Calculated properties

Calculations on Sc substituting for Hf in HfS3 (P21/m) (1 in 8) with mTASK yield a calculated widest gap in the density of states around EF of 1.995 eV and a calculated energy of the lowest unoccupied state relative to the highest occupied state of 0.000 eV. Experimentally, undoped HfS3 (ZrSe3 type, P21/m) has an optical gap of 2.8 eV (optical absorption).
Calculations on a neutral indium-site vacancy in Ag1 In2 Nb1 (P4/mmm) (relative to the pure elements, supercell of 32 atoms) with optB88-vdW (remark: doubtful: it includes the strain energy of another functional's geometry) yield an E_f of 1.00 eV.